DFT results

According to r²SCAN+rVV10, RbNdO2(0001) covered by RbLaO2(0001), coincidence cell 2 has a work of separation of 1.44 J/m², a shortest distance across of 2.93 Å and an interface dipole of -0.0967 eV.

According to r²SCAN+rVV10, TiRu(110) covered by TiN(100), coincidence cell 2 has a work of separation of 2.89 J/m², a shortest distance across of 2.25 Å and a contact potential of -1.73 eV.